Task: estimate the r2SCAN result for Al on Mg's site next to N on O's site in MgO (Fm-3m) (charge 0, atom: Mg with 1 N at 2.07 Å and 5 O at 2.11 to 2.14 Å, 2.1 Å from the defect).
Answer: ground-state Bader charge of Mg 1.66 e and shift in the QTAIM atomic charge of Mg from its value in the defect-free crystal -0.01 e